Calculated properties

## N replacing O near the interface of an amorphous HfO2 layer on amorphous InGa3Zn2O8, site with 3 Hf and 1 Zn neighbors in amorphous HfO2, 1.9 Å away from interface 1
TASK results
remark: one site in one model; shallow levels aren't counted; includes a wider rearrangement of the stack; a more oxidized form may be more stable
lowest-formation-energy charge state with the Fermi level at the valence band edge of amorphous InGa3Zn2O8: 5 e
defect charge state with the Fermi level at the conduction band edge of amorphous InGa3Zn2O8: -1 e

## extra Ga atom at an interstitial site near the amorphous Al2O3/amorphous InGa3Zn2O8 interface, 6.8 Å into the amorphous InGa3Zn2O8 from interface 1, bonded to 4 O at charge +3, bonded to 1 In + 3 O at charge +1
TASK results
remark: one site in one model; shallow levels aren't counted
lowest-formation-energy charge state with the Fermi level at the valence band edge of amorphous InGa3Zn2O8: 3 e
defect charge state with the Fermi level at the conduction band edge of amorphous InGa3Zn2O8: 1 e